{"formula": "bare W(110)", "case": "reaction HfCl4 → HfCl3* + Cl* at a full inhibitor layer of 1-octanethiol (bound by OctSH → C8H17S* + ½ H2; 6.1 per nm²), less one molecule per cell,, 1.48 nm² cell", "xc": "r2SCAN+rVV10", "remark": "not checked against measurements; the inhibitors move aside, over an unknown barrier; the top may be a constrained point on the way into the layer", "apparent activation energy relative to the separated reactants [eV]": 0.80, "shift of the transition-state energy by the inhibitor, inhibited less uninhibited surface, each at its best site [eV]": 3.82}
{"formula": "bare TiN(100) slab", "case": "reaction Ru(EtCp)(NC4H4) → Ru(EtCp)* + NC4H4* (Ru(EtCp)(NC4H4) = (ethylcyclopentadienyl)(pyrrolyl)ruthenium) at a full inhibitor layer of acetic acid (bound by AcOH → C2H3O2* + ½ H2; 5.6 per nm²), lateral cell area 1.78 nm², under 10 Pa of gas", "xc": "transition-state theory on rev-vdW-DF2//r2SCAN+rVV10", "remark": "not checked against measurements; a surface atom is drawn up, over an unknown barrier; from a constrained structure, not a true saddle; its electronic state is in doubt; the inhibitors move aside, over an unknown barrier; with estimated vibrations", "log10(k/s⁻¹) from the adsorbed state at 250 °C": -45.7}